DFT results

Ag4ZnCdAl2Te8 (space group C2, No. 5) by rMS-RPBEl (remark: doubtful: it includes the strain energy of another functional's geometry) -> ΔH_mix relative to Ag2ZnAlTe4 (I-4) and Ag2CdAlTe4 (I-4) 1.473 meV/atom